Computed values

compound; case; method; remark; core-level Si 2p binding-energy shift (relative to the same atom without the defect) [eV]
SiO2 on Si(001) under 1.5% biaxial compression; "Si atom (bonded to 4 Si at 2.32 to 2.34 Å; 2.8 Å from the defect's centre; 7.7 Å into the Si from the interface) at interstitial H (charge +1; 8.1 Å into the Si from the interface) in a stack"; r2SCAN ΔSCF on HSE06 geometries; "atoms' shifts narrowly missed their lab check; one small model of the interface; the frozen core made Si's shifts 12% too large in test molecules"; 0.37